First-principles data

Si on Hf's site next to Zr on Hf's site in HfO2 (Pca21) (charge -1, spin 1/2, about C1 symmetry, nucleus: Hf with 7 O at 2.11 to 2.25 Å, 3.28 Å from the atom with the most spin) was studied in r²SCAN on HSE06 geometries (remark: the electron may be partly the host's own), where its net spin on the atom (in its Voronoi cell) equals 0.008 electrons.